compound; space group; system; functional; remark; result
a free-standing (111) film of 6 cation layers cut from monoclinic (P21/c) HfO2; -; bare, doped with 2 Al for Hf and 1 O vacancy per 49 Å² cell, dopants in the outermost cation layer; r²SCAN+rVV10; not checked against measurements; "mean effective coordination number (ECoN) of Al 3.95; mean distance from Al to its bonded neighbours 1.792 Å; average Bader effective charge of Al 2.48 e; d_min(Al–Al) 3.37 Å; nearest oxygen vacancy–aluminum distance 2.43 Å; mean bond-vector change far from the dopant atoms 0.01 Å"
atomic Cl on the stepped Ru(10-15) surface; -; 1.0 Cl atoms/nm², most stable site; RPBE on rescaled rev-vdW-DF2 geometries; the same calculation in rev-vdW-DF2 missed its lab check on pure metals; adsorption energy of Cl from gaseous HCl with release of ½ H2(g), negative for exothermic adsorption -1.60 eV
4H-SiC; P63mc; Pd on Si's site, 4H polytype, charge -1, spin 3/2, on the hexagonal site of Si, about C3v symmetry, nucleus: Si with 4 C at 1.87 to 1.89 Å, 6.18 Å from the atom with the most spin, mean of 3 alike; PBEsol on HSE06 geometries; the isotropic part lacks core polarization; "isotropic part of the ²⁹Si hyperfine tensor -2.54 MHz; ²⁹Si dipolar hyperfine coupling T (A∥ = a_iso + 2T) -0.21 MHz"
surface reaction AlHF* → AlH* + F* on aluminum-terminated D023-ZrAl3(110); -; -; r²SCAN+rVV10//rev-vdW-DF2; the same calculation in rev-vdW-DF2 missed its lab check; transition-state energy relative to the adsorbed reactant 0.50 eV
α-cristobalite SiO2(101) with a single-silanol density of 4.9 nm⁻²; -; band of the umbrella of CH3 bonded to C (2 modes per cell) at the reacting site after the step O-HfCl3* + iPrOH → O-HfCl2(OiPr)* + HCl (earlier: HfCl4 binds at O-H and loses Cl as HCl), 1.6 nm² cell; rev-vdW-DF2; "not checked against measurements; the product may have lower forms"; out-of-plane IR intensity per cell 6.2 km/mol
hydroxylated wurtzite ZnO(0001), with 5.6 bridging OH per nm²; -; reaction OH* + AcOH → OAc* + H2O (surface group's replacement), 1.08 nm² cell; r²SCAN+rVV10; "not checked against measurements; no saddle was found; the polar slab has an unscreened field; the product isn't quite the equation's"; "ΔE‡ (from the start of the path) 0.00 eV; maximum uphill energy along the full pathway through desorption, from any state to any later one 1.19 eV"
CuAu-ordered Ga0.5Al0.5As; #115; Sr on the Al site (SrAl), an ordered alloy; DD-RSH-CAM; "a lower state may be missing; a charge may not be stable; this method missed its lab check"; "transition level ε(0/+1) measured from the VBM 0.02 eV; donor ionization energy (0/+1) 1.99 eV"
pristine aluminum (111) substrate; -; O atom (bonded to 3 Al of the surface) of the adsorbed product of the step OMe* → O* + CH3* (earlier: OMe is adsorbed alone), coverage 0.91 per nm²; r²SCAN ΔSCF on r²SCAN+rVV10 geometries; "its lab check passed, but had no case like this; the product may have lower forms"; O 1s binding energy (referenced to the Fermi level, calibrated to one measured line) 530.95 eV
a-InZnO (In:Zn = 1:2); -; "H atom (of a hydroxyl; nearest O at 0.976 and 1.99 Å; its O has Zn at 2.07 Å (which has 4 O), Zn at 2.09 Å (4 O), Zn at 2.20 Å (4 O)) at interstitial H (charge -1; as a hydroxyl; nearest metals Zn at 2.5 Å, Zn at 2.6 Å, Zn at 2.6 Å, In at 2.7 Å and In at 2.7 Å)"; DFT-r2SCAN; "such values missed their lab check, which had only other elements; a learned potential made the glass; it may ionize in a larger cell; metals trap two of the electrons, and in HSE06 such forms are almost never as stable as charge +1; includes a lasting rearrangement of the glass"; "nuclear quadrupole coupling constant C_Q of ²H 0.266 MHz; EFG tensor asymmetry 0.01"
tetragonal rutile tin dioxide; -; interstitial Ni atom (Ni_i), charge +2, 2 unpaired electrons, no free-carrier scattering, 1e20 defects/cm³; HSE06 (partly with r²SCAN force constants) + T-matrix and Boltzmann transport; "the same calculation in r2SCAN missed its lab check on dopants that give free carriers; the defect's scattering is probably a little low; leaves out scattering by the defect's spin or reorientation"; "average inverse phonon lifetime due to defects at 1.5 THz 2.1 ns⁻¹; average inverse phonon lifetime due to defects at 2 THz 8.1 ns⁻¹; average inverse phonon lifetime due to defects at 3 THz 71 ns⁻¹; average inverse phonon lifetime due to defects at 4 THz 89 ns⁻¹; average inverse phonon lifetime due to defects at 6 THz 110 ns⁻¹; average inverse phonon lifetime due to defects at 8 THz 110 ns⁻¹"
amorphous multicomponent oxide with In, Ga and Zn cations in a mole ratio of 3:1:1; -; "In atom (bonded to 5 O; 3.47 Å from the defect) at interstitial H (charge -1; as H on metal; nearest metals Ga at 1.8 Å, In at 1.9 Å, Zn at 3.0 Å, In at 3.4 Å and In at 3.4 Å)"; HSE06 on r²SCAN geometries; "such values missed their lab check, which had only other elements; a learned potential made the glass; usually not the lowest form at this charge"; ¹¹⁵In NQCC (C_Q) 209 MHz
O/NiAl(110) (single adatom, bare surface); -; -; r²SCAN+rVV10; this method missed its lab check on barriers; lowest-barrier direction's hop activation energy 0.977 eV
gas-phase oxidative addition NbHCp2 + SiH2Cl2 → NbH2(SiHCl2)Cp2; -; -; ωB97X-D3(BJ); -; "298 K reaction entropy at 1 bar -201.0 J/(mol K); vibrational zero-point term in ΔrH 12.1 kJ/mol"
an extra Rh atom in amorphous Na2Si2O5; -; charge +1, mean over cells' lowest sites; DFT-r2SCAN; a learned potential made the glass; "net atomic charge of Rh from Bader analysis 0.46 e; net spin magnetization 0.0 Bohr magnetons"
reaction Cu(Me-amd)* → Cu* + Me-amd* on Al/Cu-terminated θ-CuAl2(101); -; Me-amd: N,N'-dimethylacetamidinate; rev-vdW-DF2; -; "copper-nitrogen distance in the activated complex (bond being broken) 2.51 Å; rigid-slab imaginary frequency at the first-order saddle point, given as a positive number 63 cm-1; net atomic Bader charges summed over the adsorbate in the transition state -1.95 e; ZPE difference between transition state and initial state -0.01 eV"
anatase TiO2; I41/amd; Sn on Ti's site, net spin 1 μB at charge +1 and 0 μB at charge 0; DFT-HSE06; "the host also self-traps holes; from an extrapolated curve; such barriers missed their lab check, and real ones can be far lower"; "ΔEb for hole capture, q = 0 (classical, from potential energy curves along the configuration coordinate) 0.06 eV; ΔEb for h⁺ capture (Marcus), initial charge state 0 0.07 eV"